DFT results

SiO$_2$/4H-SiC(11$\bar{2}$0) system with nitrogen incorporation, C dangling bond (backed by three Si) (charge -1; 0.7 Å into the 4H-SiC from the interface; nearest its centre are C at 0.0 Å, Si at 1.8 Å and Si at 1.8 Å) in a stack | PBEsol on HSE06 geometries (remark: atoms' shifts narrowly missed their lab check; one small model of the interface) | initial-state C 1s binding-energy shift caused by the defect (one atom 0.0 Å from the defect's centre): -1.86 eV | initial-state Si 2p binding-energy shift caused by the defect (mean over 3 atoms 1.8 Å from the defect's centre): -0.93 eV | initial-state O 1s binding-energy shift caused by the defect (one atom 2.8 Å from the defect's centre): -0.67 eV | initial-state N 1s binding-energy shift caused by the defect (one atom 3.0 Å from the defect's centre): -0.64 eV | initial-state O 1s binding-energy shift caused by the defect (one atom 3.0 Å from the defect's centre): -0.68 eV | initial-state C 1s binding-energy shift caused by the defect (mean over 3 atoms 3.0 Å from the defect's centre, the lower in value of 2 sorts there): -0.63 eV